Simulation summary

With r²SCAN+rVV10 with HSE06 band edges, we obtain for SrSn(111) on a Ca3SiO(100) substrate (remark: this method failed a lab check: a barrier's change between two metals on one substrate) an electron barrier of 0.78 eV and a hole barrier of -0.22 eV.
Calculations on α-W(100) on a Cu2ZnSiS4(110) substrate with r²SCAN+rVV10 with HSE06 band edges (remark: this method failed a lab check: a barrier's change between two metals on one substrate) yield an electron barrier of 1.29 eV and a hole barrier of 1.41 eV.
With r2SCAN meta-GGA, we obtain for AuGa2 on AlN(000-1) an interface energy of 1.67 J/m².
With HSE06 with spin–orbit coupling, we obtain for the Hg0.125Zn0.875S0.6875Te0.3125/InxGa1−xP (x = 0.625) interface, pseudomorphic on Ge(110) (remark: this method failed a lab check: barrier for electrons) an electron barrier from the first layer into the second of 0.101 eV.
Calculations on Ru on 4H-SiC(0001) with r²SCAN with HSE06 band edges (remark: this method failed its lab check) yield an electron barrier of 2.06 eV and a hole barrier of 1.07 eV.
Calculations on P4/nmm ZrS(001) on Ia-3 Y2O3(110) with r²SCAN+rVV10 yield a shortest distance across of 2.05 Å and an interface dipole of 1.19 eV.
Calculations on TiAl(101) on WO3(001) (monoclinic tungsten trioxide structure) with r²SCAN+rVV10 (remark: this method failed its lab check) yield a work of separation of 2.37 J/m², a work of adhesion (at most twice the metal's surface energy) of 2.37 J/m² and a contact angle of 81 degrees.
Calculations on Fm-3m RbCl(100) on P42/mmc PtS(100) with r²SCAN+rVV10 with HSE06 band edges yield a valence offset (film less substrate) of -2.93 eV and a conduction offset (film less substrate) of 1.79 eV.
Calculations on BaAg2(011)/Y2SiO5(10-1) with r²SCAN+rVV10 yield a shortest distance across of 2.59 Å and an interface dipole of -0.97 eV.
With r²SCAN+rVV10 with HSE06 band edges, we obtain for Pd(100) on an In2O3(100) substrate (remark: this method failed a lab check: a barrier's change between two metals on one substrate) an electron barrier of 0.12 eV and a hole barrier of 2.48 eV.
Calculations on the ZnGeAs2(110)/GaAs(110) heterojunction with r²SCAN+rVV10 with dielectric-dependent hybrid r²SCAN band edges (remark: not checked against measurements) yield a valence offset (film less substrate) of 0.13 eV and a conduction offset (film less substrate) of -0.24 eV.
Calculations on the CdGeAs2(110)/AgAlSe2(110) heterojunction, coincidence cell 3 with HSE06 hybrid DFT (remark: this method missed its lab check) yield a valence offset (film less substrate) of 1.08 eV and a conduction offset (film less substrate) of -0.78 eV.